First-principles data

With DFT (PBE), we obtain for Cu2HgSnSe4 [I-4] (-1% biaxial strain in the (001) plane) a computed energy band gap of 0.0 eV. In experiments on unstrained Cu2HgSnSe4 (tetragonal, I-42m), the band gap is 0.17 eV.

Calculations on gallium aluminum nitride (GaAlN₂) [P3m1] (+1.5% biaxial strain in the (0001) plane) with PBE+D3(BJ) yield a computed minimum direct band gap of 2.352 eV.

Calculations on intermetallic Ta₃V [P2/m] with PET-OMAD-S (machine-learned potential) yield a volume of 17 Å³ per atom.

With WC, we obtain for Cr [Im-3m] a D(E) averaged from about 0.2 eV below to about 0.2 eV above EF of 0.683 states/eV per atom and a mean carrier speed at the Fermi energy of 5.472 10⁵ m/s.

With PW91, we obtain for cubic perovskite RbZnF3 [Pm-3m] an effective mass of electrons of 0.43 m_e.

With PET-OMat-S (machine-learned potential), we obtain for AlBNSb [R3m] a C44 of 37.41 GPa.

Calculations on niobium tungsten molybdenum sulfide (Nb₂WMoS₈) [P3m1] (+1% biaxial strain in the (0001) plane) with PBE+D3(BJ) (remark: doubtful) yield a D(E) averaged from about 0.4 eV below to about 0.4 eV above EF of 0.353 states/eV per atom.

With DFT (PBE), we obtain for MgCdPCl [Pmm2] a lowest zone-centre optic mode frequency (negative when imaginary) of 53.03 cm⁻¹.

Calculations on indium aluminum nitride (In₅Al₃N₈) [C2/m] (-0.5% biaxial strain in the (010) plane) with HSE06@PBE yield a computed energy band gap of 2.2 eV.

With DFT (PBE), we obtain for titanium orthosilicate [Cmmm] (on the lattice of HfSiO4) a θD from the mean sound velocity of 812.6 K.

With MS2, we obtain for lithium magnesium gallium oxide (LiMg₆GaO₈) [P4/mmm] (+1% uniaxial strain along [110]) a hole eff. mass (directional harmonic avg.) of 1.423 m_e.

Calculations on MnFe4Pt5 [P2/m] with MACE-MPA-0 (machine-learned potential) (remark: not the ground state) yield a G_VRH of 75.29 GPa and a VRH-averaged elastic modulus E of 199.5 GPa.

With DFT (PBE), we obtain for Sn₄GeS₃Te₂ [R3m] (+0.5% biaxial strain in the (0001) plane) a volume of 27 Å³ per atom.

Calculations on Mo2Pt3 [P-3m1] (on the lattice of Mo2Ru3) with DFT (PBE) yield a D(E) averaged from about 0.2 eV below to about 0.2 eV above EF of 1.310 states/eV per atom.

Calculations on Y₂GeTiO₆ [R32] with PW91 yield an effective mass of electrons of 3.81 m_e.

With HSE06@PBE, we obtain for butter of arsenic [P2₁2₁2₁] (-3% uniaxial strain along [001]) a computed minimum direct band gap of 5.281 eV.